Calculated properties

compound, space group, system, method, remark, result
3C-gallium monophosphide, -, "sulfur at the phosphorus position neighboring a missing gallium atom, charge -1, spin 1/2, about Cs symmetry, nucleus: Ga with 4 P at 2.33 to 2.38 Å, 2.33 Å from the atom with the most spin, mean of 2 alike", r²SCAN on HSE06 geometries, -, net spin on the atom (in its Voronoi cell) 0.004 electrons
bare (111)-oriented aluminum surface, -, "ordered monolayer of the phosphonic acid C6H7O3P (R-PO(OH)2 → RPO3H* + ½ H2, R = phenyl), molecular coverage 4.15 nm⁻², 2 per periodic cell", rev-vdW-DF2, not checked against measurements; a thicker slab binds a little more weakly, "reaction energy per molecule (from the uncoated surface and the gas, negative if favourable) -2.80 eV; reaction energy per area (from the uncoated surface and the gas, negative if favourable) -11.6 eV/nm²"
"hydroxylated α-Al2O3(0001), with 15.3 bridging OH per nm²", -, "C atom (bonded to 2 H, O and C; C-O 1.41 Å, C-C 1.52 Å; one of 3 alike) of intact adsorbed Ti(OEt)4, coverage 0.73 per nm²", PBEsol ΔSCF on r²SCAN+rVV10 geometries, not checked against measurements, "core-level C 1s binding-energy shift (relative to C bonded to 2 H, O and C in gaseous Ti(OEt)4) -0.77 eV"
amorphous HfAl2O5, -, "reaction Hf-O + H2 → Hf-H + H-O of one molecule with one Hf-O bond, at one 2.09 Å bond picked for a low transition state, with the attacked Hf bonded to 6 O, and the leaving O to 2 Al and 1 Hf at angles of 99° and 111° to the bond", rev-vdW-DF2 on r²SCAN+rVV10 geometries, the same calculation in r2SCAN+rVV10 missed its lab check on reaction energies; a learned potential made the glass; other bonds change too; the search is unsure in glasses with a metal; the attacked bond doesn't fully break, "reaction energy (from the free gas and the empty glass, negative if favourable) 1.04 eV"
NH2 adsorbed on Ru(0001) precovered with 1.3 hfac per nm², -, "1.59 nm² cell, hfac: hexafluoroacetylacetonate", optB88-vdW//rev-vdW-DF2, the same calculation in rev-vdW-DF2 missed its lab check on clean surfaces; the clean surface's cell may differ in width, change in adsorption energy from the clean surface (positive if weaker) -0.07 eV
Ga DB (Sb_2O back-bonded) near Al2O3/GaSb(001) with Ga termination, -, "0.2 Å into the GaSb from interface 1, the upper cation-terminated (001) face of GaSb against Al2O3, total charge 0, reaction: Ga• + HF → Ga-F + H", LC-ωPBE, "one path at one site in one model; the released atom ends up bonded, not free; an end point may not be fully relaxed; the path dips below its start; the reactants have a lower arrangement; the products have a lower arrangement; not checked against measurements", reaction energy (final less initial state) -0.77 eV
indium gallium zinc oxide, P2/m, "aluminum at the gallium position neighboring a missing gallium atom, C1-symmetry configuration with q = -3, row-wise Ga–Zn order", r²SCAN, -, mean distance from Al to 2 O neighbours (for the defect's Al) 1.777 Å; net spin moment 0 μB
monoclinic zirconium(IV) oxide, -, "aluminum at the zirconium position neighboring aluminum at the zirconium position, charge -1, spin 1/2, about C1 symmetry, nucleus: Zr with 7 O at 2.03 to 2.33 Å, 2.22 Å from the atom with the most spin", HSE06, this charge is never the stable one; the isotropic part is numerically unsure by about 3 MHz; the isotropic part lacks core polarization, isotropic ⁹¹Zr hyperfine coupling a -0.61 MHz
"wurtzite AlN with Y on 16.7% of the cation sites, with the dopants confined to every second basal plane", -, "stress-free, Al40Y8N48 cell, lowest unconstrained path found for polarization reversal in 48 formula units", PBEsol, not checked against measurements, switching barrier 70.5 meV per formula unit
otherwise hydrogen-covered germanium (110) face, -, "band of the Ge-H stretch of GeH bonded to three Ge (one mode per cell) beside the reacting site before the step AsH3(g) → AsH2* + H* (at two bonded surface atoms (bare Ge and bare Ge)), supercell cross-section 1.4 nm²", PBEsol, not checked against measurements, "infrared intensity (per cell, field normal to the surface) 14 km/mol"
reaction Ir(Me-amd)(CO)2* → Ir(CO)2* + Me-amd* on Ir(111) precovered with 5.0 C2H5 per nm², -, "1.61 nm² cell, Me-amd: N,N'-dimethylacetamidinate", r²SCAN+rVV10//rev-vdW-DF2, "the same calculation in rev-vdW-DF2 missed its lab check on clean surfaces' barriers; the barrier may be far too high, as the path may not begin at the reactant's lowest pose; the saddle has no imaginary mode on a rigid slab; the saddle is mainly another motion than the bond's breaking", "activation barrier from the adsorbed reactant 1.36 eV; energy of the transition state relative to the gas-phase reactant -0.60 eV; energy of the transition state less that on the clean surface, both relative to the gas 3.11 eV"
the reaction Zn(C2H5)* + H* → Zn* + C2H6* on Pt(111), -, -, r²SCAN+rVV10//rev-vdW-DF2, the same calculation in rev-vdW-DF2 missed its lab check, activation barrier from the separately adsorbed reactants 0.90 eV
wurtzite aluminium nitride, P63mc, "silicon at the aluminum position neighboring a missing aluminum atom, charge -1, spin 1/2, about C1 symmetry, nucleus: Al with 4 N at 1.89 to 1.90 Å, 4.62 Å from the atom with the most spin", DD-PBE0 on HSE06 geometries, the isotropic part lacks core polarization, isotropic ²⁷Al hyperfine coupling a 5.50 MHz; axial ²⁷Al hyperfine coupling b (A∥ = a + 2b) 1.08 MHz
amorphous oxide of Ga and Zn in the atomic ratio 5:1, -, "O atom (bonded to 2 Ga and 1 Zn; 2.98 Å from the defect) at interstitial H (charge -1; as a hydroxyl; nearest metals Ga at 2.4 Å, Ga at 2.5 Å, Ga at 2.6 Å, Ga at 3.1 Å and Ga at 3.2 Å)", r²SCAN, such values missed their lab check; a learned potential made the glass; metals trap two of the electrons; includes a lasting rearrangement of the glass, quadrupole coupling C_Q of ¹⁷O 4.85 MHz; field-gradient asymmetry η 0.45
8-formula-unit KTaO3 perovskite supercell with 1 Na substituted for K, -, "stress-free, space group Pm-3m", r²SCAN+rVV10, not checked against measurements, computed band gap 2.64 eV
the gas-phase protolysis Ti(NH2)3I + NH3 → Ti(NH2)4 + HI, -, -, collision-limit rate theory on CCSD(T)//ωB97X-D3(BJ), "the same calculation in ωB97M-V missed its lab check on rates; no saddle was found, and the real rate may be far lower", "log10 of an upper bound on the rate constant in cm³ molecule⁻¹ s⁻¹ (100 °C, high-pressure limit) -22.7; log10 of an upper bound on the rate constant in cm³ molecule⁻¹ s⁻¹ (200 °C, high-pressure limit) -19.7; log10 of an upper bound on the rate constant in cm³ molecule⁻¹ s⁻¹ (300 °C, high-pressure limit) -17.8; log10 of an upper bound on the rate constant in cm³ molecule⁻¹ s⁻¹ (400 °C, high-pressure limit) -16.4"